Computed values

| Compound | Space group | Case | Functional | Remark | E_f [eV] |
|---|---|---|---|---|---|
| rhombohedral BeZn3S4 | R3m | neutral Zn vacancy (site 2 of 3), vs. pure elements, 32 atoms/cell | PBEsol | - | 3.85 |
| Nb4C3N | Fmm2 | neutral N-on-C antisite (site 1 of 2), 24-atom cell, from the pure elements | SevenNet-0 (machine-learned potential) | - | -1.51 |
| WMo2S6 | - | neutral S vacancy in a sheet, 36-atom cell, from the pure elements | PBE | doubtful: it includes the strain energy of another functional's geometry | 2.53 |
| monoclinic Ga4Al4P5As3 | Cm | neutral H in an interstitial position, vs. pure elements, 32 atoms/cell | r2SCAN | doubtful | 2.16 |